According to RPBE//rev-vdW-DF2, CH on δ-Ni2Si(100), Ni-terminated, in the b < a < c axis setting (remark: the same calculation in rev-vdW-DF2 missed its lab check) has a ΔEf [CH4(g)/H2(g) reference] of 1.99 eV. At the ωB97M-V//ωB97X-D3(BJ) level, gaseous SeH(CF3) (name: hydrido(trifluoromethyl)selenium) (remark: not checked against measurements) shows an adiabatic ionization energy of 9.96 eV, an AEA of 0.18 eV and an anion vertical electron detachment energy (VEDE) of 2.12 eV. According to r2SCAN, the 12 Zn atoms in amorphous In-Ga-Zn oxide (In:Ga:Zn = 4:1:1) (defect-free, quenched sample 3) (remark: such values missed their lab check; a learned potential made the glass) has an avg. ⁶⁷Zn QCC magnitude (C_Q, all sites) of 21.7 MHz, a magnitude of the ⁶⁷Zn quadrupole coupling constant C_Q averaged over the 9 atoms with 4 O nearest neighbors of 20.7 MHz and a magnitude of the ⁶⁷Zn quadrupole coupling constant C_Q averaged over the 3 atoms with 5 O nearest neighbors of 24.8 MHz. At the HSE06 level, a substitutional iron impurity at the gallium site (FeGa) in beta-Ga2O3 (on the Ga site with 6 O neighbours at a mean 2.00 Å, net spin 4 μB at charge +1 and 5 μB at charge 0) (remark: the spin is unsure; from an extrapolated curve; such barriers missed their lab check, and real ones can be far lower) shows a Marcus electron-capture barrier, q = +1 of 1.45 eV. According to r2SCAN+rVV10, a freestanding ZrO2 membrane with (110) faces and 8 cation layers, derived from the polar oIII polymorph (Pca2_1) (polar axis c, with 1 × (O added as a peroxide) on each face per 37 Å² cell) (remark: not checked against measurements) has a bulk-normalized polar displacement at the slab center (component along the bulk polarization) of 89 %, an in-plane cation–anion polar displacement magnitude δ∥ at the film center of 0.257 Å and an absolute out-of-plane polar displacement of the cations with respect to the anions at mid-film of 0.000 Å. According to r2SCAN+rVV10, initially bare Al(110), after adsorbing 8.9 O per nm² (0.90 nm² cell) (remark: a rebuilt layer, which a real surface needn't reach; from a provisional projection) has an average ICOHP of the intact Al–Al back bonds before surface modification, for a lifted surface Al that binds 4 added O of -2.05 eV and an average ICOHP of the intact back bonds to Al after modification, for a lifted surface Al atom bonded to 4 added O of -0.83 eV. According to r2SCAN-D4/SMD//B3LYP-D4, the cleavage of the Ge–Si bond by aqueous NH2O⁻ in the GeH2(SiH3)-SiH3 cluster model of SiGe (3 further explicit waters, etchant at 1 mol/L, direct path with no adduct) (remark: this method missed its lab check; no saddle was found, so a constrained structure stands in for it) has a Gibbs free energy of the first transition state (Ge-O bond formation and Ge-Si bond cleavage) relative to the separated reactants at 25 °C of 119.2 kJ mol⁻¹. At the HSE06 on r2SCAN geometries level, an In atom (bonded to 6 O; 2.82 Å from the defect) at interstitial H (charge -1; as a hydroxyl; nearest metals Zn at 2.3 Å, Ga at 2.3 Å, In at 2.5 Å, Ga at 2.8 Å and In at 2.8 Å) in amorphous InGaZnO4 (cooled at 3 K/ps) (remark: such values missed their lab check, which had only other elements; a learned potential made the glass; it may ionize in a larger cell; metals trap two of the electrons, and in HSE06 such forms are almost never as stable as charge +1) shows a ¹¹⁵In C_Q of 215 MHz. According to ωB97M-V//ωB97X-D3(BJ), gaseous MoCpH(CO) (name: carbonyl(cyclopentadienyl)hydridomolybdenum) has an energy change of the cation on relaxation from the neutral geometry of -0.24 eV. According to DD-r2SCAN, a substitutional calcium impurity at the gallium site (CaGa) in GaN (in its lowest form at each charge) (remark: not checked against measurements) has a relaxation volume ΔV_rel of the 0 charge state of 11.3 Å^3, a strain derivative of the formation energy in charge state 0 under tensile biaxial strain in the (001) plane of -253 meV/%, a rate of change of the formation energy with uniaxial-stress tensile strain along [100], q = 0, lowest value over orientations of -87 meV/% and a strain sensitivity of the defect formation energy under [100] uniaxial tensile stress, signed maximum over orientations (q = 0) of -84 meV/%. According to harmonic transition-state theory on optB88-vdW//rev-vdW-DF2, the reaction dmap* → CH3N(CH3)CH2C(CH3)O* + H* on Ni/Si-terminated NiSi(111) precovered with 10.4 O per nm² (1.16 nm² cell, dmap: 1-dimethylamino-2-propoxide) (remark: the same calculation in rev-vdW-DF2 missed its lab check on clean surfaces' barriers; the surface itself rearranges; the layer rearranges into a lower form than its reference; the layer has a lower arrangement that the search missed; the search may have missed a lower arrangement of the layer; may include a further rebuilding of the surface; may be too fast, as any rise to the separated fragments isn't counted) has a base-10 logarithm of the per-site reverse rate constant in s⁻¹ at 300 °C and unit coverages of -2.2. At the r2SCAN with HSE06 band edges level, the cobalt interstitial (Co_i) in zincblende GeSi (remark: a lower state may be missing; a charge may not be stable) shows a ZPL (h⁺ capture at q = 0) of 0.79 eV, a Franck-Condon shift dFC for capture of a hole by a center of charge 0 of 0.11 eV, an avg. phonon energy (h⁺ capture at q = 0) of 36 meV, a lower bound on the electron–phonon coupling strength (Huang–Rhys S) for hole capture at defect charge 0 of 3.0, a classical nonradiative hole-trapping barrier (defect charge 0 before capture) of 1.06 eV and an emission linewidth at 300 K for hole capture by the 0 charge state of 0.19 eV. At the HSE06 level, O-deficient Sn-doped monoclinic Hf0.5Zr0.5O2 (P21/c), 6.25% of cations replaced by Sn and 1.56% of O sites vacant without charge compensation (stress-free, one quasi-random Hf15Zr15Sn2O63 cell) (remark: not checked against measurements) shows a calculated E_gap (counting any defect levels) of 3.54 eV. At the CCSD(T)//ωB97X-D3(BJ) level, the gas-phase dissociative ionization e⁻ + ZnH(NEtMe) → ZnH + NEtMe⁺ (rearranged) + 2 e⁻ (remark: not checked against measurements) shows a thermochemical onset at 0 K of 8.49 eV. According to harmonic transition-state theory on RPBE//rev-vdW-DF2, the reaction Ru(CH3C(O)CHC(CH2)O)(acac)2* → Ru(acac)2* + CH3C(O)CHC(CH2)O* on Ru(0001) precovered with 15.7 Si per nm² (1.59 nm² cell, acac: acetylacetonate) (remark: the search may have missed a lower arrangement of the layer) has a log10 of the forward rate constant in s⁻¹ at 200 °C of 9.6, a log10 of the forward rate constant in s⁻¹ at 300 °C of 10.1, a log10 of the forward rate constant in s⁻¹ at 400 °C of 10.5 and a base-10 logarithm of the per-site reverse rate constant in s⁻¹ at 300 °C and unit coverages of -19.5. According to r2SCAN, an interstitial Zn atom in amorphous hydrogenated silicon carbonitride, a-SiCN:H, containing 21 at.% H (charge 0, mean over cells) (remark: not checked against measurements; the glass is a bond-switching model; the guest binds to a flaw of the glass in some cells; may be too low, as a lower state was found; an electronic state is unsure; a lower path may be missing) has a migration energy barrier to a distance of 10 Å, referenced to the lowest site of 3.16 eV. According to RPBE + Boltzmann transport with electron-phonon scattering, MgAg2Cd (Fm-3m) (remark: the same calculation in r2SCAN missed its lab check on Hall coefficients for a constant mean free path) has a low-field ordinary Hall constant at 295 K (positive if hole-like) of 0.278 ×10⁻¹⁰ m³/C and a phonon-limited μH(295 K) of 5.2 cm²/Vs. At the r2SCAN level, a substitutional tungsten impurity at the ruthenium site (WRu) in RuSi (Pm-3m) shows a relaxation volume in a 216-site supercell of 2.4 Å^3, a nearest defect atom–Si distance of 2.52 Å and a Bader charge of the W defect atom of -0.06 e. According to HSE06, a carbon–silicon divacancy (VC–VSi) in 4H-SiC (P63mc) (4H polytype, charge 0, spin 1, on the hexagonal site of Si and the quasi-cubic site of C, about Cs symmetry, nucleus: C with 4 Si at 1.88 to 1.91 Å, 2.97 Å from the atom with the most spin, mean of 2 alike) (remark: the ground state is unsure) has an isotropic ¹³C hyperfine coupling constant of 6.46 MHz, a b(¹³C) (where A∥ = a + 2b) of 1.55 MHz, a ∫(ρ↑ − ρ↓) dV over the atom's Voronoi cell of 0.027 electrons, a l = 0 projected spin population in the atom's PAW sphere of 0.002 electrons and a p-projected spin magnetization within the atom's PAW sphere of 0.015 electrons. According to LAK on r2SCAN geometries, an O atom (bonded to 1 In and 3 Zn; 3.95 Å from the defect) at interstitial H (charge -1; as a hydroxyl; nearest metals Zn at 2.4 Å, Zn at 2.5 Å, Ga at 2.5 Å, Ga at 2.8 Å and In at 3.2 Å) in amorphous In-Ga-Zn-O (In:Ga:Zn = 1:1:4) (remark: such values missed their lab check; a learned potential made the glass; it may ionize in a larger cell; metals trap two of the electrons, and in HSE06 such forms are almost never as stable as charge +1; includes a lasting rearrangement of the glass) has a ¹⁷O quadrupole coupling constant (C_Q) of -1.60 MHz. At the RPBE//r2SCAN+rVV10 level, the etch reaction CoCl2(s) + HNMe2(g) → CoCl(NMe2)(g) + HCl(g) of bulk CoCl2 crystal (R-3m) (remark: only r2SCAN+rVV10 has a lab check's verdict) shows an energy of the overall reaction per atom removed of 1.58 eV. At the r2SCAN ΔSCF on r2SCAN+rVV10 geometries level, a Cl atom (in C2H6ClSi; bonded to Si) of reacted SiMe2Cl2 (split into C2H6ClSi (on Co) and Cl (on Co and Si)) on (111)-oriented CoSi2 with a bare surface ending in the atomic planes Si, Co, Si (coverage 0.91 per nm²) (remark: not checked against measurements; other products may be lower) shows a core-level Cl 2p3/2 binding-energy shift (relative to Cl bonded to Si in gaseous SiMe2Cl2, after adding the adsorbate-free surface's work function) of -2.31 eV, an initial-state part of the Cl 2p3/2 shift (relative to Cl bonded to Si in gaseous SiMe2Cl2, after adding the adsorbate-free surface's work function) of 0.00 eV and a final-state (screening) part of the Cl 2p3/2 shift (relative to Cl bonded to Si in gaseous SiMe2Cl2, after adding the adsorbate-free surface's work function) of -2.31 eV. According to RPBE//rev-vdW-DF2, dissociation of adsorbed (CH3)3CNH into (CH3)3CN* and H* on Si-terminated Mo3Si(110) (remark: not checked against measurements) has an energy of reaction with all species adsorbed separately of 0.43 eV. At the r2SCAN+rVV10 level, EtNH2 adsorbed on Si(100)-(2×1), with one OH and one H on each dimer, and every OH on the same side of the row (coverage 0.85 per nm², intact) shows a total Bader charge summed over the adsorbate atoms, net of nuclear charge of 0.08 e and a vacuum level shift upon adsorption of -0.19 eV. According to r2SCAN-D4//ωB97X-D3(BJ), gaseous HfMeF3 (name: trifluoro(methyl)hafnium) (remark: not checked against measurements) has a vertical ionisation energy (VIE) of 10.75 eV, an adiabatic ionization energy of 9.82 eV, an AEA of 0.13 eV and an anion vertical electron detachment energy (VEDE) of 1.58 eV. According to transition-state theory on ωB97M-V//r2SCAN+rVV10, the reaction MoO2Br* + H2 → MoHO2* + HBr on product surface of O-H* + MoO2Br2 → O-MoO2Br* + HBr on methylated amorphous SiO2 (a model for SiOCH with 2.8 Si-CH3 and 1.4 OH per square nanometer) (1.45 nm² cell, gas at 10 Pa) (remark: not checked against measurements; one patch of a glass that a learned potential made; the slab may have a lower form) has an activation energy for reaction out of the adsorbed state from the Arrhenius equation at 250 °C of 1.51 eV, a decadic logarithm of the rate coefficient in s⁻¹ for reaction out of the adsorbed state at 250 °C of -4.8, a log10 of the reverse rate constant in s⁻¹ at 250 °C of 7.0, an Arrhenius-form activation energy for release of the gaseous product from the surface at 250 °C of 0.25 eV, a log10 of the desorption rate constant of the gaseous product in s⁻¹ at 250 °C of 12.1 and a log10 of the reactive sticking coefficient at 250 °C of -17.3. According to HSE06 on r2SCAN+rVV10 geometries, a free-standing (210) film of 3 cation layers cut from antipolar orthorhombic (Pbca) HfO2 (indexed on a 10.0 × 5.2 × 5.0 Å cell, bare) (remark: this method missed its lab check; it may have no barrier to the lower form; only metastable; the k-mesh can miss a band edge) has a bulk-referenced IP of the surface with the higher vacuum energy of 6.84 eV and a bulk-based ionization potential (IP) of the surface with lower E_vac of 6.81 eV. According to rev-vdW-DF2//r2SCAN+rVV10, the removal of one surface atom as Ti(g) on bare TiN(111), ending in Ti (0.93 nm² cell) (remark: not checked against measurements; an upper bound; its electronic state is in doubt) has a lowest-energy removal cost among the sites examined, any ligands taken off the surface of 7.19 eV. At the HISS level, interstitial C in alpha-Al2O3 (R-3c) (net spin 0 μB at charge +2 and 1 μB at charge +1, in a metastable form at charge +2) (remark: the same atoms are lower as another defect; one charge is never the lowest (negative U); this method missed its lab check) shows an E(2+/+) - E_VBM of 4.69 eV and an E_CBM - E(2+/+) of 4.75 eV. At the r2SCAN on r2SCAN+rVV10 geometries level, a Si atom (in Cl2Si2; bonded to Cl and Si, and to 2 Si and 2 Ti of the surface; one of 2 alike) of reacted Si2Cl6 (split into Cl2Si2 (on Si and Ti), 3 × Cl (on Ti) and Cl (on Si and Ti)) on clean C54-TiSi2(001) (coverage 0.64 per nm²) (remark: the thin slab distorts; the surface is metastable, as it has a lower form; other products may be lower) shows a Si Bader charge (ground state) of 0.37 e, a QTAIM charge of Si in the presence of the core hole, including the hole's charge of -0.51 e, a Bader electrons gained by the adsorbate upon core-hole creation (overestimates the charge transfer) of 1.34 and a range of initial-state Si 2p3/2 core-level shifts among like atoms (max − min) of 0.08 eV. At the r2SCAN + Boltzmann transport with a constant mean free path level, LuAuAl (P-62m) (r2SCAN structure) (remark: this method missed its lab check; so anisotropic that a polycrystal's value can lie far from the mean) shows a Hall carrier density at 295 K from the absolute value of the average Hall coefficient of 1.39 ×10²² cm⁻³ and a μH/λ at 295 K (mean free path λ in nm) of 2.75 cm²/Vs. According to r2SCAN+rVV10, wurtzite GaN with Ge on 12.5% of the cation sites and compensating vacancies on 4.17% of the cation sites (stress-free, one quasi-random Ga40Ge6N48 cell) (remark: not checked against measurements) has an a of 3.173 Å and a unit-cell dimension along the c axis of 5.159 Å.